DFT results

crystal & symmetry & method & remark & result \\
\hline
SnIn2ZnO6 & #146 & G0W0 with the Wannier-Mott model (from r²SCAN) & - & energy of the lowest direct exciton by G0W0 and the Bethe-Salpeter equation 3.25 eV \\
SnMg2Se4 & #62 & G0W0 with the Wannier-Mott model (from r²SCAN) & - & energy of the lowest direct exciton by G0W0 and the Bethe-Salpeter equation 2.84 eV \\
Sr2LaSbO6 & P21/c & G0W0 with the Bethe-Salpeter equation (from r²SCAN) & - & energy of the lowest direct exciton by G0W0 and the Bethe-Salpeter equation 5.64 eV; theoretical binding energy of the exciton that the optical gap counts 0.79 eV \\
SrTa4O11 & P6322 & G0W0 with the Bethe-Salpeter equation (from r²SCAN) & - & energy of the lowest direct exciton by G0W0 and the Bethe-Salpeter equation 4.98 eV; theoretical binding energy of the exciton that the optical gap counts 0.61 eV \\
PdRb2O2 & #71 & G0W0 with the Bethe-Salpeter equation (from r²SCAN) & - & energy of the lowest direct exciton by G0W0 and the Bethe-Salpeter equation 2.05 eV; theoretical binding energy of the exciton that the optical gap counts 1.50 eV \\
GaNdBaO4 & #107 & G0W0 with the Bethe-Salpeter equation (from r²SCAN) & 4f levels left out & energy of the lowest direct exciton by G0W0 and the Bethe-Salpeter equation 5.08 eV; theoretical binding energy of the exciton that the optical gap counts 0.30 eV \\
Al2CTe & #122 & G0W0 with the Wannier-Mott model (from r²SCAN) & - & energy of the lowest direct exciton by G0W0 and the Bethe-Salpeter equation 1.68 eV \\
cristobalite-type boron phosphate & #82 & G0W0 with the Bethe-Salpeter equation (from r²SCAN) & - & energy of the lowest direct exciton by G0W0 and the Bethe-Salpeter equation 10.37 eV; theoretical binding energy of the exciton that the optical gap counts 1.32 eV \\
KNaO & P4/nmm & G0W0 with the Bethe-Salpeter equation (from r²SCAN) & - & energy of the lowest direct exciton by G0W0 and the Bethe-Salpeter equation 4.36 eV; theoretical binding energy of the exciton that the optical gap counts 0.58 eV \\
AuRbS2 & #127 & G0W0 with the Bethe-Salpeter equation (from r²SCAN) & - & energy of the lowest direct exciton by G0W0 and the Bethe-Salpeter equation 2.16 eV; theoretical binding energy of the exciton that the optical gap counts 0.74 eV \\
InScTe3 & #160 & G0W0 with the Wannier-Mott model (from r²SCAN) & with the binding by the Wannier-Mott model & energy of the lowest direct exciton by G0W0 and the Bethe-Salpeter equation 1.61 eV \\
ScAsO3 & #160 & G0W0 with the Bethe-Salpeter equation (from r²SCAN) & - & energy of the lowest direct exciton by G0W0 and the Bethe-Salpeter equation 5.97 eV; theoretical binding energy of the exciton that the optical gap counts 0.76 eV \\
SrMg2As2 & P-3m1 & G0W0 with the Wannier-Mott model (from r²SCAN) & - & energy of the lowest direct exciton by G0W0 and the Bethe-Salpeter equation 2.69 eV \\
K3Ag9Sb4S12 & I-4 & G0W0 with the Bethe-Salpeter equation (from r²SCAN) & - & energy of the lowest direct exciton by G0W0 and the Bethe-Salpeter equation 2.60 eV; theoretical binding energy of the exciton that the optical gap counts 0.25 eV \\
Y3GaO6 & Cmc21 & G0W0 with the Bethe-Salpeter equation (from r²SCAN) & - & energy of the lowest direct exciton by G0W0 and the Bethe-Salpeter equation 5.84 eV; theoretical binding energy of the exciton that the optical gap counts 0.38 eV \\
chalcopyrite magnesium silicon arsenide & - & G0W0 with the Wannier-Mott model (from r²SCAN) & - & energy of the lowest direct exciton by G0W0 and the Bethe-Salpeter equation 2.09 eV \\